DFT results

## clean (100) surface of TiN, reaction Ru(EtCp)(dmpd) → Ru(dmpd)* + EtCp* (Ru(EtCp)(dmpd) = (2,4-dimethylpentadienyl)(ethylcyclopentadienyl)ruthenium) at a full inhibitor layer of acetic acid (bound by AcOH → C2H3O2* + ½ H2; 5.6 per nm²), supercell area of 1.78 nm²
optB88-vdW//r²SCAN+rVV10 results
remark: not checked against measurements; a surface atom is drawn up, over an unknown barrier; from a constrained structure, not a true saddle; its electronic state is in doubt
TS energy relative to separated reactants: 5.91 eV
activation energy Ea referenced to the adsorbed state: 6.66 eV
transition-state energy difference between the inhibited and uninhibited surfaces (inhibited − uninhibited, each at its best site): 5.72 eV

## amorphous indium gallium zinc oxide with an atomic ratio of In:Ga:Zn = 10:1:1, O atom (bonded to 2 In and 1 Ga; 2.76 Å from the defect) at an O vacancy holding one H (charge +1; as H on metal; the missing O was bonded to 3 In and 1 Zn; nearest metals In at 2.1 Å, In at 2.2 Å, Zn at 2.4 Å, In at 2.8 Å and In at 3.4 Å)
r2SCAN results
remark: not checked against measurements; a learned potential made the glass; without the cell's charged background, about 0.2 eV higher per unit of positive charge; with the core hole its sign may differ
initial-state O 1s core-level shift (CLS) from the mean O binding energy in the defect-free film: 0.18 eV
initial-state chemical shift of the O 1s XPS binding energy from the same atom's defect-free value: 0.31 eV

## the aqueous reaction HF + Zr(OH)3(OZr(OH)3) → ZrF(OH)3 + Zr(OH)4, undissociated molecules at 1 mol/L in pure water, no explicit solvent
r²SCAN-D4/SMD//B3LYP-D4 results
remark: checked against only a few measurements; the continuum hydrates HF too weakly
ΔG of reaction (25 °C): -50.2 kJ/mol

## gas-phase reaction ZrCp2Cl2 → ZrCp2Cl + Cl
r²SCAN-D4//PBE0-D3(BJ) results
remark: not checked against measurements
BDE at 298 K: 426.3 kJ/mol

## Ru (P6₃/mmc, No. 194), freestanding (101̄0) thin film (t = 3.05 nm), 26 atomic planes, top and bottom Ru-terminated, each 0.78 Å from the next plane inward as cut, 300 K, [12̄10] transport direction, from projections on atom-centered spheres
r2SCAN results
remark: magnetic here, unlike the bulk, perhaps spuriously; functionals differ widely on its moments
ballistic conductance projected onto layer 25 from the top, normalized to the total: 4.9 %
ballistic conductance projected onto layer 26 from the top, normalized to the total: 5.2 %

## P adlayer on IrSi(011) with Si termination, indexed with b < a < c, A = 1.57 nm²
rev-vdW-DF2 results
remark: not checked against measurements
integral formation energy per adsorbate at 0.6 nm⁻², PH₃(g)/H₂(g) references: -0.78 eV
integral formation energy per adsorbate at 5.1 nm⁻², PH₃(g)/H₂(g) references: -0.90 eV
integral formation energy per adsorbate at 7.6 nm⁻², PH₃(g)/H₂(g) references: -0.91 eV
integral formation energy per adsorbate at 10.2 nm⁻², PH₃(g)/H₂(g) references: -0.91 eV
integral formation energy per adsorbate at 10.8 nm⁻², PH₃(g)/H₂(g) references: -0.87 eV
integral formation energy per adsorbate at 15.3 nm⁻², PH₃(g)/H₂(g) references: -0.67 eV

## rutile TiO2 with 4 Al for Ti and 2 O vacancies in 8 formula units, lowest arrangement found, stress-free, space group P1
r²SCAN+rVV10 results
remark: not checked against measurements; the rutile cell is probably only metastable
average distance from Ti to its bonded neighbors: 1.926 Å
min. Ti bond length: 1.758 Å
ECoN(Ti): 5.4
maximum displacement of titanium atoms from their ideal sites: 0.28 Å
average distance from Al to its bonded neighbors: 1.834 Å
min. Al bond length: 1.752 Å

## bare RuAl (110) substrate, surface Al atom (bonded to 6 Ru and 4 Al, and to As of the adsorbate; level with the adsorbate-free surface's top heavy atom) beside reacted AsH3 (split into AsH (on Al and Ru) and 2 × H (on Ru)), surface coverage 1.00 nm⁻²
RPBE ΔSCF on r²SCAN+rVV10 geometries results
remark: its lab check passed, but had no case like this; other products may be lower
Al 2p3/2 relative binding energy (substrate line set to zero): 0.41 eV